First-principles data

Within optB88-vdW on rev-vdW-DF2 geometries, an ordered monolayer of the amine C18H39N (R-NH2 → RNH2*, R = octadecyl) on (111) face of bare aluminum (4.15 molecules per nm², 2 per cell) (remark: this kind of calculation missed its lab check; such changes were mostly too negative; noisy by about 0.05 eV; a thicker slab binds a little more weakly; its size may be too small, as electrons may leak into the layer) is found to have a work function shift relative to the uncoated surface of -2.51 eV. An ordered monolayer of the thiol C18H38S (R-SH → RS* + ½ H2, R = octadecyl) on (110) face of bare copper (3.72 molecules per nm², 1 per cell) was studied in r2SCAN+rVV10 on rev-vdW-DF2 geometries (remark: this kind of calculation missed its lab check; without the metal adatoms that real thiolates bind; such changes were mostly too negative; a thicker slab binds a little more weakly), where its work function shift relative to the uncoated surface equals -0.63 eV. An ordered monolayer of the thiol C11H24OS (R-SH → RS* + H*, R = 11-hydroxyundecyl, H* on a surface anion) on bare (-111) surface of the monoclinic polymorph of ZrO2 (2.25 molecules per nm², 1 per cell) was studied in r2SCAN+rVV10 on rev-vdW-DF2 geometries (remark: this kind of calculation missed its lab check; such changes were mostly too negative), where its work function change upon coating (vacuum level shift, no band bending) equals -1.22 eV. An ordered monolayer of the thiol C4H10S (R-SH → RS* + ½ H2, R = butyl) on pristine RuAl(110) (5.32 molecules per nm², 2 per cell) was studied in r2SCAN+rVV10 on rev-vdW-DF2 geometries (remark: this kind of calculation missed its lab check; r2SCAN+rVV10's magnetism here may be an artefact; such changes were mostly too negative), where its work function shift relative to the uncoated surface equals -1.42 eV. Within rev-vdW-DF2, an ordered monolayer of the thiol C12H23F3S (R-SH → RS* + ½ H2, R = 12,12,12-trifluorododecyl) on pristine NiAl(110) (4.33 molecules per nm², 1 per cell) (remark: this kind of calculation missed its lab check; such changes were mostly too negative) is found to have a work function shift relative to the uncoated surface of -0.22 eV. An ordered monolayer of the thiol C7H8S (R-SH → RS* + H*, R = benzyl, H* on a surface anion) on pristine (0001) face of the α polymorph of Al2O3 (3.41 molecules per nm², 2 per cell) was studied in r2SCAN+rVV10 on rev-vdW-DF2 geometries (remark: this kind of calculation missed its lab check; such changes were mostly too negative), where its work function change upon coating (vacuum level shift, no band bending) equals -0.01 eV.